DFT results

Calculations on Ba2TiSnO6 in P4/mmm with PBE yield a computed bandgap of 2.19 eV. Calculations on wurtzite AlP in P63mc (+1% uniaxial strain along [1-100]) with PBE0 yield a computed minimum direct band gap of 3.860 eV. In the lab, unstrained AlP (F-43m) shows a smallest direct gap of 3.6 eV (298 K, at zone centre). With HSE06@PBE, we obtain for cristobalite-type AsBO₄ in I4̄ a computed minimum direct band gap of 6.888 eV. With PBE, we obtain for Pb2ZrTiO6 in Pmm2 (remark: without LO-TO splitting) a highest phonon wavenumber at q = 0 (without LO–TO splitting) of 718 cm⁻¹. Calculations on CaZrSi2 in Amm2 with MACE-MPA-0 (machine-learned potential) yield a ΔEf of -0.57 eV/atom. With PBEsol, we obtain for ordered Si₀.₅Ge₀.₅ in R3m (+2.4% biaxial strain in the (0001) plane) a lattice parameter along the a axis of 8.044 Å, a length of lattice vector c of 9.537 Å, a density ρ of 3.755 g cm⁻³, a ⟨dNN⟩ of 2.410 Å, a shortest Ge–neighbor distance in the first coordination shell of 2.411 Å and a largest Ge–ligand distance in the first coordination shell of 2.482 Å. Calculations on ScIn2AlO6 in Cm (+1% uniaxial strain along [100]) with PBE yield an elastic strain energy of 0.311 meV/atom and a stress along the uniaxial loading direction (positive for tension) of 0.965 GPa. With WC, we obtain for a 2D sheet of IIn a computed bandgap of 2.07 eV. With MACE-MPA-0 (machine-learned potential), we obtain for Hf2VN3 in P2/m (-2.4% biaxial strain in the (001) plane) a volume of 10.6 Å³/atom. With PBEsol, we obtain for BGa₂N₄Sc in Cm (at 5 GPa) a volume of 10.3 Å³/atom. With rVV10, we obtain for ordered Sn₀.₅Ge₀.₅Se in Pmc2₁ (-1.5% uniaxial strain along [100]) an elastic strain energy of 0.829 meV/atom and a stress along the uniaxial loading direction (positive for tension) of -0.658 GPa. With PET-OMat-S (machine-learned potential), we obtain for Co₁₂TaTiW₂ in Amm2 (remark: without LO-TO splitting) a highest phonon wavenumber at q = 0 (without LO–TO splitting) of 274 cm⁻¹. With r2SCAN+D3(BJ), we obtain for Ga8Se5S3 in P3m1 (+1% biaxial strain in the (0001) plane, other dimensions held) a ⟨dNN⟩ of 2.414 Å, a shortest Se–neighbor distance in the first coordination shell of 2.447 Å and a largest Se–ligand distance in the first coordination shell of 2.449 Å. With PBE, we obtain for Ti in P6/mmm (+3% biaxial strain in the (10-10) plane) a length of lattice vector c of 2.916 Å, a density ρ of 4.457 g cm⁻³, a ⟨dNN⟩ of 2.695 Å, a shortest Ti–neighbor distance in the first coordination shell of 2.584 Å, a largest Ti–ligand distance in the first coordination shell of 3.059 Å and a strain component in the direction normal to (101̄0) of -1.957 %. As measured, unstrained Ti (α, hexagonal, P63/mmc) has a density of 4.5 g/cm³. As measured, unstrained Ti (ω, P6/mmm) has a = 4.63, c = 2.81 Å. With HSE06, we obtain for a 2D sheet of CdF₂ (+3% biaxial strain in its plane) a computed minimum direct band gap of 5.830 eV. Calculations on GdO₃Ti in Pm3̄m with MACE-MPA-0 (machine-learned potential) yield a volume of 12.0 Å³/atom. With LDA, we obtain for NiO₂Pt in R3̄m (remark: not the ground state) a computed bandgap of 0.00 eV. Calculations on ordered AlSe₀.₅S₀.₅ in P6̄m2 (on the lattice of Ga2SeS) with PBE+D3(BJ) yield a static dielectric constant of 8.6. Calculations on HgNiO₂ in R3̄m with PBEsol yield a density ρ of 9.859 g cm⁻³, a ⟨dNN⟩ of 2.137 Å, a lattice parameter along the a axis of 2.853 Å, a length of lattice vector c of 20.88 Å and an average Hg-site bond length (6 nearest neighbors) of 2.853 Å. With B3PW91, we obtain for AsCd₂I in P3m1 (+1.5% shear strain between [0001] and [1-100]) a computed bandgap of 0.83 eV. With PBE0@PBE, we obtain for rock-salt NaF in Fm-3m (+1% biaxial strain in the (111) plane) a computed minimum direct band gap of 8.921 eV. When unstrained NaF (Fm-3m) is measured, the band gap is 11.5 eV (approximate value). With LDA, we obtain for VTa2NbO8 in Cmm2 a computed bandgap of 0.00 eV. With PBE, we obtain for alpha-V2O5 in Pmmn (+1.5% biaxial strain in the (100) plane) a hole eff. mass (directional harmonic avg.) of 4.375 m_e, an elastic strain energy of 1.526 meV/atom and an avg. in-plane stress (+ = tension) of 1.150 GPa. Calculations on a 2D sheet of ordered InSe₀.₅S₀.₅ (+2.4% biaxial strain in its plane) with PBEsol (remark: doubtful) yield an E_vac − E_VBM of 6.14 eV.